La2MnZrS6 (P2_1/c), temperature: 600 K; r2SCAN; median free path (heat carriers): 9.6 nm; median speed (heat carriers): 2.3 km/s; median lifetime (heat carriers): 3.5 ps
ErOF (R-3m); HSE06; electronic permittivity: 3.10; refractive index: 1.76; birefringence: 0.051; reflectance below the gap: 0.076; electronic polarisability: 3.71 Å³ per formula unit
Zn2Ni11O13 (Immm); r2SCAN+U and HSE06; highest polar longitudinal frequency: 589 cm-1
ScCr2VO6 (R3); r2SCAN+U; vibrational free energy (50 K): 74 meV/atom; vibrational free energy (100 K): 73 meV/atom; vibrational free energy (200 K): 68 meV/atom; vibrational free energy (298 K): 56 meV/atom; vibrational free energy (600 K): -15 meV/atom; vibrational free energy (1000 K): -165 meV/atom
Mo3Te2S4 (P3m1); r2SCAN with spin–orbit coupling (remark: The undoped crystal's own electrons and holes change the coefficient by 10 μV/K or more up to 10²⁰ per cm³ at 300 K, up to 10²¹ at 600 K and up to 10²¹ at 900 K, and the second set's often at heavier doping and lower temperature too. Those values, of which some even have their sign reversed, hang on the overlap, and on giving electrons and holes the same relaxation time. r2SCAN can close a real gap. HSE06 gives these bands no gap); undoped carriers of each sign (300 K): 1.6e+20 per cm³; undoped carriers of each sign (600 K): 2.3e+20 per cm³; undoped carriers of each sign (900 K): 3.2e+20 per cm³
Cu2HgSiSe2S2 (C2); r2SCAN; isochoric specific heat at 298 K: 0.316 J/(g K)
AgAuIn2O4 (P-6m2), holes; HSE06 with spin–orbit coupling; Seebeck coefficient at 300 K (doping 1e+18 per cm³): 677 μV/K; Seebeck coefficient at 300 K (doping 1e+19 per cm³): 478 μV/K; Seebeck coefficient at 300 K (doping 1e+20 per cm³): 282 μV/K; Seebeck coefficient at 300 K (doping 1e+21 per cm³): 103 μV/K
neodymium bromide (Cmcm); r2SCAN+rVV10 and r2SCAN; strongest infrared line: 132 cm-1; strongest infrared line's intensity: 207 km/mol; total infrared intensity: 480 km/mol; highest polar longitudinal frequency: 197 cm-1
Tl6TeO6 (R-3); r2SCAN; formation energy: -0.92 eV/atom
NiAs-type PtSb (P63/mmc); r2SCAN; plasma energy (a): 6.5 eV; plasma energy (c): 6.5 eV
Na3VO3S (R3c), holes; HSE06 with spin–orbit coupling (remark: The holes are so heavy that they may hop rather than move in bands, which the calculation assumes); highest power factor over relaxation time (300 K): 16 ×10¹⁰ W/(m K² s); highest power factor over relaxation time (600 K): 15 ×10¹⁰ W/(m K² s); highest power factor over relaxation time (900 K): 13 ×10¹⁰ W/(m K² s)
CdZnSeS (P3m1); r2SCAN; calculated non-polar reference's band gap: 0.60 eV
Li3SmBi2 (P-3m1); r2SCAN with spin–orbit coupling (remark: The undoped crystal's own electrons and holes change the coefficient by 10 μV/K or more up to 10²⁰ per cm³ at 300 K, up to 10²⁰ at 600 K and up to 10²⁰ at 900 K, and the second set's often at heavier doping and lower temperature too. Those values, of which some even have their sign reversed, hang on the overlap, and on giving electrons and holes the same relaxation time. r2SCAN can close a real gap. In the DFT code and without spin-orbit coupling, HSE06 gives these bands no gap); undoped conductivity over relaxation time (300 K): 36 ×10¹⁸ per Ω m s; undoped conductivity over relaxation time (600 K): 39 ×10¹⁸ per Ω m s; undoped conductivity over relaxation time (900 K): 43 ×10¹⁸ per Ω m s
YGa2 (P6/mmm); r2SCAN; superconducting temperature at other mu star (0.10): 2.3 K; superconducting temperature at other mu star (0.16): 0.96 K
NiGe3P4 (I-42m); r2SCAN (remark: may be too low, without LO-TO splitting); highest phonon frequency: 421 cm-1
Cd4BeSe5 (I-4); r2SCAN+rVV10 and r2SCAN; elastic constant (C16): 7.7 GPa
barium molybdate (I4_1/amd), negative charge carriers (e⁻); r2SCAN with spin–orbit coupling; highest power factor over relaxation time (300 K): 4.2 ×10¹⁰ W/(m K² s); highest power factor over relaxation time (600 K): 11 ×10¹⁰ W/(m K² s); highest power factor over relaxation time (900 K): 17 ×10¹⁰ W/(m K² s)
SrNi2P4 (Fddd); r2SCAN; mean linear thermal expansion (100 K): 5.3 ppm/K; mean linear thermal expansion (200 K): 9.3 ppm/K; mean linear thermal expansion (300 K): 10.9 ppm/K; mean linear thermal expansion (400 K): 11.6 ppm/K; mean linear thermal expansion (500 K): 11.9 ppm/K; mean linear thermal expansion (700 K): 12.3 ppm/K
ordered Mg0.5Zn0.5Se (P3m1), holes; HSE06 with spin–orbit coupling; highest power factor over relaxation time (300 K): 6.7 ×10¹⁰ W/(m K² s); highest power factor over relaxation time (600 K): 19 ×10¹⁰ W/(m K² s); highest power factor over relaxation time (900 K): 34 ×10¹⁰ W/(m K² s)
δ′-SrSiO3 (P21/c), at 600 K; r2SCAN; median free path (heat carriers): 11 nm; median speed (heat carriers): 3.0 km/s; median lifetime (heat carriers): 3.3 ps
Er2O2Se (P-3m1); r2SCAN (remark: without LO-TO splitting); highest zone-center phonon frequency: 484 cm-1
BaMnAsO6 (P312), temperature: 600 K; r2SCAN+U (remark: metallic, and in good metals electrons carry most of the heat; the lattice part leaves out scattering by electrons, so may be too high); lattice thermal conductivity (a): 2.6 W/(m K); lattice thermal conductivity (b): 2.6 W/(m K); lattice thermal conductivity (c): 1.6 W/(m K)
Bi2WO6 (C2/m), holes; HSE06 with spin–orbit coupling; Seebeck coefficient at 600 K (doping 1e+18 per cm³): 738 μV/K; Seebeck coefficient at 600 K (doping 1e+19 per cm³): 539 μV/K; Seebeck coefficient at 600 K (doping 1e+20 per cm³): 341 μV/K; Seebeck coefficient at 600 K (doping 1e+21 per cm³): 147 μV/K
Sc2WO6 (P4_2/mnm), temperature: 300 K; r2SCAN; lattice thermal conductivity (a): 10 W/(m K); lattice thermal conductivity (b): 10 W/(m K); lattice thermal conductivity (c): 9.5 W/(m K)